First-principles data

hybrid DFT (HSE06) predicts that an iron–nitrogen defect pair (Fe_Ga–N_i) in α-gallium mononitride (charge 0, spin 2, about Cs symmetry, nucleus: Ga with 4 N at 1.93 to 1.96 Å, 3.18 Å from the atom with the most spin, mean of 2 alike) (remark: the isotropic part lacks core polarization) has an isotropic hf interaction constant a of ⁶⁹Ga of 5.92 MHz and a ⁶⁹Ga anisotropic hyperfine parameter b (A∥ = a + 2b) of 0.93 MHz.